Within r²SCAN+rVV10 shifted to the HSE06 gap, C15H19CoO (#2) is found to have a refractive index extrapolated to infinite wavelength of 1.79, an electronic contribution to the dielectric constant of 3.19, a n at 589 nm of 1.84, a zero-frequency electronic birefringence Δn(0) of 0.185, a birefringence at a wavelength of 589 nm of 0.251 and an Abbe number Vd of 19.

Fr2KErCl6 (Fm-3m) was studied in r²SCAN+rVV10 shifted to the HSE06 gap (remark: 4f levels left out), where its refractive index extrapolated to infinite wavelength equals 1.67, its electronic contribution to the dielectric constant equals 2.77, its n at 589 nm equals 1.69, its Abbe number Vd equals 45, its threshold energy for direct absorption of 1 per micrometer equals 6.62 eV and its calculated absorption onset relative to the band gap equals 0.20 eV.

Within r²SCAN shifted to the HSE06 gap, lithium hydroxide chloride (#62) is found to have a refractive index extrapolated to infinite wavelength of 1.48, an electronic contribution to the dielectric constant of 2.20, a n at 589 nm of 1.50, a zero-frequency electronic birefringence Δn(0) of 0.024, a birefringence at a wavelength of 589 nm of 0.025 and an Abbe number Vd of 57.

RbCeTa2O7 (#123) was studied in r²SCAN+U shifted to the HSE06 gap, where its refractive index extrapolated to infinite wavelength equals 1.92, its electronic contribution to the dielectric constant equals 3.69, its n at 589 nm equals 1.96, its zero-frequency electronic birefringence Δn(0) equals 0.050, its birefringence at a wavelength of 589 nm equals 0.051 and its Abbe number Vd equals 35.